Na segregated at the Σ5 (210)[001] symmetric tilt grain boundary in bcc Mo, solute coverage of one atom per 0.89 nm² / DFT-r2SCAN (remark: not checked against measurements) / ΔE_seg,FS from substitutional bulk Mo, solute in as-cleaved position, negative if bound: -3.01 eV